Computed values

Q: What does GGA-PBEsol give for a CsSnSbBr6(11-20) slab (No. 149) (7.4 Å film)?
A: The surface energy is 0.10 J/m².

Task: estimate the HSE06 result for the (11-20) surface of Hf4GeC2P (P-6m2) (6.6 Å film) (remark: doubtful: it includes the strain energy of another functional's geometry).
Answer: surface energy 2.43 J/m²

Q: What does r²SCAN give for the (100) surface of CaPt2AlGe (P4/nmm) (4.1 Å film)?
A: The surface energy is 1.07 J/m².

Q: What does LDA give for the (110) surface of Zr5MoRh4 (P4/mmm) (9.3 Å film) (remark: doubtful: it includes the strain energy of another functional's geometry)?
A: The surface energy is 1.94 J/m².